- triclinic FrCu(SO4)2 in P-1, no. 2: r²SCAN shifted to the HSE06 gap refractive index at long wavelengths 2.04, electronic permittivity 4.17, refractive index at 589 nm 2.64, birefringence at long wavelengths 0.644, birefringence at 589 nm 1.540, onset of direct absorption at 1 per μm 2.24 eV
- triclinic C14H10CuN2O11Sr in P-1, no. 2: r²SCAN+rVV10 shifted to the HSE06 gap refractive index at long wavelengths 1.80, electronic permittivity 3.24, refractive index at 589 nm 1.85, birefringence at long wavelengths 0.413, birefringence at 589 nm 0.468, Abbe number 22
- orthorhombic Ca7CrN6 in Pbcn, no. 60: r²SCAN shifted to the HSE06 gap refractive index at long wavelengths 2.47, electronic permittivity 6.10, refractive index at 589 nm 3.02, birefringence at long wavelengths 0.075, birefringence at 589 nm 0.866, onset of direct absorption at 1 per μm 1.92 eV
- triclinic Mn3Cr2Sn(PO4)6 in P1, no. 1: r²SCAN+U shifted to the HSE06 gap refractive index at long wavelengths 1.94, electronic permittivity 3.75, refractive index at 589 nm 1.69, birefringence at long wavelengths 0.167, birefringence at 589 nm 0.735, onset of direct absorption at 1 per μm 1.47 eV
- orthorhombic PtAt2Br2 in Cmmm, no. 65: r²SCAN+rVV10 shifted to the HSE06 gap refractive index at long wavelengths 3.35, electronic permittivity 11.2, refractive index at 589 nm 4.34, birefringence at long wavelengths 0.582, birefringence at 589 nm 2.717, onset of direct absorption at 1 per μm 0.99 eV
- monoclinic NaFeCl3 in P2_1/m, no. 11: r²SCAN+U+rVV10 shifted to the HSE06 gap refractive index at long wavelengths 1.76, electronic permittivity 3.08, refractive index at 589 nm 1.79, birefringence at long wavelengths 0.060, birefringence at 589 nm 0.069, Abbe number 33
- YSi3N5 in P212121: r²SCAN shifted to the HSE06 gap refractive index at long wavelengths 2.12, electronic permittivity 4.50, refractive index at 589 nm 2.17, birefringence at long wavelengths 0.010, birefringence at 589 nm 0.011, Abbe number 35
- monoclinic RbRh(SO4)2 in C2/m, no. 12: r²SCAN shifted to the HSE06 gap refractive index at long wavelengths 1.75, electronic permittivity 3.05, refractive index at 589 nm 1.78, birefringence at long wavelengths 0.034, birefringence at 589 nm 0.045, Abbe number 30
- Cs2CePuSe4 in P2/m: r²SCAN+rVV10 shifted to the HSE06 gap refractive index at long wavelengths 2.12, electronic permittivity 4.50, refractive index at 589 nm 2.21, birefringence at long wavelengths 0.114, birefringence at 589 nm 0.156, onset of direct absorption at 1 per μm 2.47 eV
- monoclinic C15H18O2S in P2_1, no. 4: r²SCAN+rVV10 shifted to the HSE06 gap refractive index at long wavelengths 1.73, electronic permittivity 3.00, refractive index at 589 nm 1.77, birefringence at long wavelengths 0.202, birefringence at 589 nm 0.237, Abbe number 24
- orthorhombic Pd2Te3 in Cmcm, no. 63: r²SCAN+rVV10 shifted to the HSE06 gap refractive index at long wavelengths 3.98, electronic permittivity 15.9, refractive index at 589 nm 4.30, birefringence at long wavelengths 0.489, birefringence at 589 nm 1.630, onset of direct absorption at 1 per μm 1.09 eV
- Ca3Ge2P4 in P21/c: r²SCAN shifted to the HSE06 gap refractive index at long wavelengths 3.03, electronic permittivity 9.16, refractive index at 589 nm 3.71, birefringence at long wavelengths 0.135, birefringence at 589 nm 0.257, onset of direct absorption at 1 per μm 2.01 eV